compound & space group & expt. & method & result \\
\hline
AuCdPb & F-43m, no. 216 & - & r²SCAN & density 11.34 g/cm³; energy above competing phases 2 meV/atom; cohesive energy 2.58 eV/atom; states at Fermi level 0.33 per eV per atom \\
ReGa3 & Cmmm & - & r²SCAN & density 8.86 g/cm³; energy above competing phases 33 meV/atom; cohesive energy 4.12 eV/atom; states at Fermi level 0.14 per eV per atom \\
Li2HgSn & P4/mmm, no. 123 & - & LDA & density 7.91 g/cm³; states at Fermi level 0.28 per eV per atom \\
PdPtP4 & P2/m, no. 10 & - & r2SCAN+rVV10 & density 7.36 g/cm³; energy above competing phases 64 meV/atom; cohesive energy 4.71 eV/atom; states at Fermi level 0.05 per eV per atom \\
calcium fluoride hydride (CaHF) & F-43m, no. 216 & - & r²SCAN & density 2.50 g/cm³; energy above competing phases 24 meV/atom; cohesive energy 4.20 eV/atom \\
Ti2Si2N5 & R-3m & - & r2SCAN+rVV10 & density 4.09 g/cm³; cohesive energy 6.37 eV/atom; states at Fermi level 0.14 per eV per atom \\
SrCuScSe3 & Cmcm, no. 63 & - & r²SCAN & density 5.27 g/cm³; energy above competing phases -28 meV/atom; cohesive energy 4.58 eV/atom \\
NbS2Cl2 & C2/c, no. 15 & NbS2Cl2 (monoclinic, C2/m): density = 3.45 g/cm³ (X-ray density) & r2SCAN+rVV10 & density 3.41 g/cm³; energy above competing phases -49 meV/atom; cohesive energy 4.39 eV/atom \\
Ca3Pt & Pnma & - & r²SCAN & density 4.31 g/cm³; energy above competing phases 5 meV/atom; cohesive energy 3.62 eV/atom; states at Fermi level 0.56 per eV per atom \\
β-tin-type indium monoantimonide & - & InSb (F-43m): density = 5.8 g/cm³, cohesive energy = 128.5 kcal/mol, or 2.786 eV per atom & r2SCAN+rVV10 & density 7.25 g/cm³; energy above competing phases 155 meV/atom; cohesive energy 2.77 eV/atom; states at Fermi level 0.38 per eV per atom \\
TaRuSb & F-43m & - & r²SCAN & density 11.51 g/cm³; energy above competing phases -134 meV/atom; cohesive energy 6.06 eV/atom \\
Ba3H4I2 & P3m1, no. 156 & - & r2SCAN+rVV10 & density 4.89 g/cm³; energy above competing phases 16 meV/atom; cohesive energy 3.29 eV/atom \\